| crystal | case | method | remark | mean ICOHP of the intact back bonds to Si, Ti before the modification (surface Si bonded to 1 H of the added atoms) [eV] | mean ICOHP of the intact back bonds to Si, Ti after the modification (surface Si bonded to 1 H of the added atoms) [eV] |
|---|---|---|---|---|---|
| rearranged form of bare C54-TiSi2(001), after adsorbing 0.6 H per nm² | 1.57 nm² surface cell | r²SCAN+rVV10 | from a provisional projection | -2.54 | -2.47 |